Computed values

YLuCu2C2 (Fmmm)
functional: PBEsol
energy of mixing from YCuC and LuCuC in the P42/mmc structure: 2.556 meV/atom